Crystal  Symmetry  System  Theory  Remark  Electron affinity [eV]
calcite-type GaBO$_3$ (10$\bar{1}$4)  R$\bar{3}$c, No. 167  O-terminated, with GaBO beneath, from the bulk band edges  r2SCAN  -  3.46
Nb$_7$TaLi$_8$O$_{24}$ (10$\bar{1}$0)  R3, No. 146  terminated by 4 O, with Li$_4$Nb$_4$O$_4$ beneath, from the bulk band edges  r2SCAN  -  3.71
YP$_5$O$_{14}$ (11$\bar{1}$)  C2/c, No. 15  O-terminated, with a half layer of O, 2 O and PO beneath, from the bulk band edges  r2SCAN  -  3.24
ClErH$_{2}$O$_{2}$(001) surface  P2$_{1}$/m, monoclinic  top layer Cl, then H, from the bulk band edges  HSE06  4f levels left out  2.06
LaRhO3  Pnma  (001) surface, ending in 2 O over O, from the bulk band edges  r2SCAN  -  3.64
Na2ZnB6O11  C2/c  (110) surface, ending in O over Na, O, B, BO and NaBO2, from the bulk band edges  r2SCAN  -  0.95
GaSr$_2$AsSe$_5$ (100)  Cmc2$_1$, No. 36  GaSr2AsSe5-terminated, with GaSr2AsSe5 beneath, from the bulk band edges  HSE06  -  3.21
Nb$_2$Cu$_3$O$_8$ (001)  P$\bar{1}$, No. 2  terminated by a half layer of Cu, with O beneath, from the bulk band edges  HSE06  -  4.94
CuBaSi$_2$O$_6$ (001)  I4/mmm, No. 139  terminated by a half layer of Ba, with CuO$_4$ beneath, from the bulk band edges  HSE06  -  0.35
AlGaCu$_2$Se$_4$ (001)  I$\bar{4}$2m, No. 121  terminated by a half layer of Cu, with 2 Se beneath, from the bulk band edges  HSE06  -  3.82
TaRuSb  F-43m  (111) surface, ending in Sb over Ru, from the bulk band edges  HSE06  -  3.81
Ni5O8  C2/m  (110) surface, ending in O over O, from the bulk band edges  r²SCAN+U  -  4.97